{"compound": "gaseous C2F6⁻", "system": "doublet, much stretched, anion of: hexafluoroethane", "method": "ωB97X-D3(BJ)", "remark": "the ion is at best metastable", "lowest net atomic charge on F from Hirshfeld population analysis [e]": -0.56, "maximum Hirshfeld partial charge among the F atoms [e]": -0.10, "lowest net atomic charge on C from Hirshfeld population analysis [e]": -0.01, "maximum Hirshfeld partial charge among the C atoms [e]": 0.15, "lowest spin population on an individual fluorine atom from Hirshfeld analysis": 0.00, "maximum Hirshfeld net spin (α − β) at any one fluorine centre": 0.27}
{"compound": "CH2C(CH)O adsorbed on the Ir(111) surface", "method": "optB88-vdW//rev-vdW-DF2", "remark": "the same calculation in rev-vdW-DF2 missed its lab check", "formation energy taking CH4(g), H2O(g) and H2(g) as reference states [eV]": 3.20}
{"compound": "amorphous Al2O3 with 7.2 OH per nm²", "system": "reaction [C4H9O3P]H* + MoCl5 → [C4H9O3P]MoCl4* + HCl at a full inhibitor layer of butylphosphonic acid (bound by BuPO3H2 + OH* → PC4H10O3* + H2O; 5.4 per nm²), less one molecule per cell,, 1.11 nm² cell, gas at 10 Pa", "method": "transition-state theory on r2SCAN+rVV10", "remark": "not checked against measurements; from a constrained structure, not a true saddle; one patch of a glass that a learned potential made; the reference layer relaxed to a lower form; the slab has a lower form; the true top may be higher; with estimated vibrations", "activation energy for reaction out of the adsorbed state from the Arrhenius equation at 400 °C [eV]": 0.73, "log10(ν / s⁻¹) of the reaction out of the adsorbed state at 400 °C": 13.2, "log10 of the forward rate constant from the adsorbed state (s⁻¹) at 400 °C": 7.7, "lg of the reactive collision probability at the surface at 400 °C": -1.1}
{"compound": "[ZrCl(H2O)7]3+ cation in aqueous media", "system": "triangular dodecahedral, 2S+1 = 1", "method": "ωB97M-V/SMD//B3LYP-D4 with no outer waters", "Wiberg bond index (WBI) between Zr and Cl": 0.83, "min. Zr–O(aqua) Wiberg bond order (WBO)": 0.35, "WBI_max(Zr–OH₂)": 0.44}
{"compound": "interstitial H in amorphous In-Ga-Zn oxide (In:Ga:Zn = 1:2:1)", "system": "171-atom sample no. 8, Fermi level at the conduction band minimum, against ½H2", "method": "DD-PBE0", "remark": "a learned potential made the glass; not checked against measurements", "E_form (q = +1, most stable site) [eV]": -0.66, "ΔEf(q = -1) at the lowest-energy site, with q = -1 limited to the hydride [eV]": -0.61}
{"compound": "Al3Li", "space_group": "No. 221", "system": "hop of a host Al atom into an adjacent Al vacancy, jump vector (0, 0.5, 0.5) in fractional coordinates, jump length 2.83 Å", "method": "RPBE", "remark": "not checked against measurements", "migration barrier [eV]": 0.63}
{"compound": "non-crystalline InGaZnO4 carrying 6.9 OH per nm² of surface", "system": "C atom (bonded to H and 2 C) of intact adsorbed hexafluoroacetylacetone (enol), areal coverage of 0.86 per square nanometer", "method": "r2SCAN on r2SCAN+rVV10 geometries", "remark": "one small patch, and a learned potential made the glass; the surface is metastable, as it has a lower form; at best metastable, as a reacted form is lower; a bond of the surface opens", "atoms-in-molecules (AIM) charge on C in the ground state [e]": 0.11, "Bader charge on core-ionised C, counting the hole's positive charge [e]": -1.19, "core-hole-induced increase in the adsorbate's Bader electron count (overestimates CT)": 0.20}
{"compound": "fcc Cu", "system": "diffusion of the In_Cu-V_Cu complex, path: the lowest for long-range travel", "method": "RPBE", "remark": "the same calculation in PBEsol missed its lab check", "minimum eigenvalue of ΔPij = Pij(saddle) − ⟨Pij(ground state)⟩, averaged over orientations, P being the elastic dipole tensor (positive for expansion) [eV]": -1.0, "intermediate principal component of the activation elastic dipole, saddle point minus orientation-averaged ground state (positive if it expands the crystal) [eV]": 0.5, "largest eigenvalue of ΔPij = Pij(saddle) − ⟨Pij(ground state)⟩ averaged over orientations (positive for lattice expansion) [eV]": 5.3}